First-principles data

When AlGa2Sb3 (Cc) is calculated with DFT-PBE, the energy relative to the Imm2 ordering is -0.008 meV atom⁻¹.